With r2SCAN meta-GGA, we obtain for tetragonal PuLi4O5 [No. 87] an electron eff. mass (ab plane) of 14 mₑ and a m_e* along c of 4.0 mₑ.
With r²SCAN+U, we obtain for triclinic Ni9CuO10 [No. 2] a Cu 3d orbital occupancy per atom of 9.3, a VBM-referenced center of mass of the occupied Cu 3d partial DOS of -2.53 eV, a Ni 3d orbital occupancy per atom of 8.2, a VBM-referenced center of mass of the occupied Ni 3d partial DOS of -3.64 eV, an O 2p orbital occupancy per atom of 5.2 and a VBM-referenced center of mass of the occupied O 2p partial DOS of -4.23 eV.
With HSE06 hybrid DFT, we obtain for Th2OsBr2 [R-3m] a computed fundamental gap including spin–orbit effects of 0.00 eV.
With r2SCAN meta-GGA, we obtain for triclinic ZnCu8Pd2 [No. 2] a mean atomic volume of 12.3 Å3/atom.
Calculations on orthorhombic RuTaS4 [No. 38] with r²SCAN+rVV10 yield an imaginary dielectric function ε_2 (interband only) at 0.5 eV of 0.15, an imaginary dielectric function ε_2 (interband only) at 0.75 eV of 0.40, an imaginary dielectric function ε_2 (interband only) at 1 eV of 1.1, an imaginary dielectric function ε_2 (interband only) at 1.25 eV of 5.3, an imaginary dielectric function ε_2 (interband only) at 1.5 eV of 7.3 and an imaginary dielectric function ε_2 (interband only) at 2 eV of 7.3.
Calculations on Ba2Sr2BiSbO [I4mm] with r²SCAN+rVV10 yield an electron density-of-states effective mass of 0.27 mₑ, a N_c at 300 K of 3.6e+18 per cm³, an energy separation between the two lowest conduction bands of 0.99 eV, a m_h* of 0.30 mₑ, a hole density-of-states effective mass of 0.86 mₑ and an effective density of states in the valence band at 300 K of 2e+19 per cm³.
With r2SCAN meta-GGA, we obtain for tetragonal MnCo2Si [No. 123] a modulus of rigidity (G) of 126 GPa, a Young's modulus (Y) of 320 GPa, a Poisson coefficient of 0.27, a D_calc of 7.61 g/cc, a hydrostatic bulk modulus of 232 GPa and a universal anisotropy of 0.82.
With r2SCAN meta-GGA, we obtain for triclinic HfNa6F12 [No. 2] an effective mass of electrons at an angle of 2° to [011] of 50 mₑ.